| compound | case | theory | remark | segregation energy from the same sort of site in bulk NiSi (negative if bound) at the most stable site [eV] |
|---|---|---|---|---|
| interstitial N at the (011) twin boundary in MnP-type NiSi | 1.51 solute atoms per nm² | r²SCAN | not checked against measurements | -0.25 |